gas-phase formation of Zr(CH$_3$O)$_4$ and HCl from Zr(CH$_3$O)$_3$Cl and CH$_3$OH by protonolysis / ωB97M-V//ωB97X-D3(BJ) (remark: this method missed its lab check on transition metals' reaction enthalpies) / reaction enthalpy at 298 K 36.0 kJ/mol / Gibbs energy of reaction at 100 °C and 1 bar 43.0 kJ/mol / Gibbs energy of reaction at 200 °C and 1 bar 45.9 kJ/mol / Gibbs energy of reaction at 300 °C and 1 bar 48.8 kJ/mol / Gibbs energy of reaction at 400 °C and 1 bar 51.7 kJ/mol
CHC(CF$_3$)O* + O* -> CC(CF$_3$)O* + OH* on Ir (100) / r²SCAN+rVV10//rev-vdW-DF2 (remark: not checked against measurements) / reaction energy (each species adsorbed separately) 0.24 eV